Simulation summary

Within RPBE, ZrC (zirconium carbide) (P6<sub>3</sub>mc) (input structure: variant 2 in space group P63mc) (remark: doubtful: it includes the strain energy of another functional's geometry) is found to have a relative energy E<sub>rel</sub> vs. the P63mc (form 1) polymorph of 8.04 meV per atom.
2H-silicon carbide (starting from the wurtzite structure) was studied in GFN1-xTB (tight binding), where its relative energy E<sub>rel</sub> vs. the P63mc (form 1) polymorph equals 30.19 meV per atom.
Within DFT-LDA, zinc-blende ZnS (remark: doubtful: it includes the strain energy of another functional's geometry) is found to have a relative energy E<sub>rel</sub> vs. the P63mc (form 1) polymorph of -2.15 meV per atom.